Simulation summary

1. ZnInGaO4 [R3m], Ge on In's site, ordered model, charge +1: PBEsol (remark: its small supercell probably lowers the symmetry) distance from Ge to O (the 2 nearest O) 1.97 Å, stretching force constant between Ge and O (the 2 nearest O) 3.6 eV/Å², distance from Ge to O (the 3rd to 5th nearest O) 1.98 Å, stretching force constant between Ge and O (the 3rd to 5th nearest O) 3.2 eV/Å², distance from Ge to O (the 6th nearest O) 1.99 Å, stretching force constant between Ge and O (the 6th nearest O) 2.5 eV/Å²
2. free-standing HfO$_2$ slab (parent phase: polar orthorhombic Pca21, orientation: (011), cation layers: 4), polar axis c, with 3 H2O taken up on each face and 1 × (H⁺ taken off on the positive face and H⁺ added on the negative face) per 37 Å² cell: HSE06 on r²SCAN+rVV10 geometries (remark: not checked against measurements; some molecules are loosely bound and turn easily; sensitive to the arrangement of H; the k-mesh can miss a band edge) electron affinity (from the bulk band edge, polarization's positive face) 1.22 eV, electron affinity (from the bulk band edge, polarization's negative face) 1.31 eV
3. gas-phase ion-pair dissociation e⁻ + OsOF$_2$ → OsF$_2$⁺ + O⁻ + e⁻: B2GP-PLYP-D3(BJ)//ωB97X-D3(BJ) (remark: not checked against measurements) thermochemical threshold energy at 0 K 14.39 eV
4. TS3 (Si–N bond cleavage by H$_3$PO$_4$, Si nitride model cluster Si(NH$_2$)$_2$F-NHSiH$_3$, aqueous phase), 6 further explicit waters, etchant at 1 mol/L, associative path; at this point: Si-O forms: B3LYP-D4/C-PCM Si-N distance (bond to the leaving group) 1.706 Å, magnitude of the imaginary frequency 66 cm-1, Si-O distance (forming bond) 3.003 Å, angle between the forming bond and the bond to the leaving group 166 degrees
5. gaseous SiMe2(OtBu), name: (tert-butoxo)dimethylsilicon: ωB97X-D3(BJ) Hirshfeld charge on the Si atom 0.31 e, Hirshfeld charge on each methyl ligand -0.08 e, Hirshfeld charge on the tert-butoxo ligand -0.13 e, Hirshfeld spin population on the Si atom 0.70, Hirshfeld spin population on each methyl ligand 0.08, Hirshfeld spin population on the tert-butoxo ligand 0.12
6. an isolated pair of neutral P and Sr atoms, lowest electronic state found, relative to the separate atoms: scalar-relativistic PBE0 (remark: not checked against measurements) interaction energy (1.1 Å apart) 79.47 eV, interaction energy (1.2 Å apart) 52.24 eV, interaction energy (1.3 Å apart) 34.37 eV, interaction energy (1.4 Å apart) 22.77 eV, interaction energy (1.5 Å apart) 15.23 eV, interaction energy (1.6 Å apart) 10.23 eV
7. heavily doped InP (F-43m) with 3.7% substitution of In by Mg ([Mg] = 7.3×10²⁰ cm⁻³), periodic array of neutral dopants, at the undoped r2SCAN+rVV10 lattice: r2SCAN (remark: not checked against measurements) mean linear lattice strain if the cell were freed -0.089 %, linear lattice strain per dopant density -1.23 Å³, calculated change in the band gap from the dopants' lattice strain alone 0.016 eV
8. bare α-Al2O3(0001), I atom (bonded to Al of the surface) of reacted SiI4 (split into I3Si (on Al and O) and I (on Al)), coverage 0.73 per nm²: r²SCAN ΔSCF on r²SCAN+rVV10 geometries (remark: not checked against measurements; other products may be lower) core-level I 3d5/2 binding-energy shift (relative to I bonded to Si in gaseous SiI4) -1.70 eV, initial-state part of the I 3d5/2 shift (relative to I bonded to Si in gaseous SiI4) -1.25 eV, final-state (screening) part of the I 3d5/2 shift (relative to I bonded to Si in gaseous SiI4) -0.45 eV
9. interstitially incorporated K in amorphous TiSi$_2$O$_6$, charge +1, Fermi level at mid-gap, mean over cells' lowest sites: r2SCAN (remark: not checked against measurements; a learned potential made the glass) solution energy (against bulk K) -3.65 eV, solution energy (against a free K atom) -4.49 eV
10. alpha-quartz SiO$_2$, B$_\text{Si}$-Sn$_\text{Si}$ associate, charge 0, spin 1/2, about C1 symmetry, nucleus: Sn with 4 O at 1.90 to 1.97 Å, part of the defect, 1.97 Å from the atom with the most spin: r²SCAN on HSE06 geometries net spin on the atom (in its Voronoi cell) -0.002 electrons
11. CNH$_2$* on Si-terminated t-MoSi$_2$(112): r²SCAN+rVV10//rev-vdW-DF2 (remark: the same calculation in rev-vdW-DF2 missed its lab check) formation energy (against CH4(g), NH3(g) and H2(g)) 1.73 eV
12. Si$_2$N$_2$O [Cmc2$_1$], C$_\text{N}$-V$_\text{O}$ associate, charge +2, spin 1/2, about C1 symmetry, nucleus: C with 3 Si at 1.80 to 1.81 Å, part of the defect and with the most spin: r²SCAN on HSE06 geometries (remark: in a test radical the isotropic part was over 25% off the all-electron value) isotropic ¹³C hyperfine coupling a 110 MHz, axial ¹³C hyperfine coupling b (A∥ = a + 2b) 67.4 MHz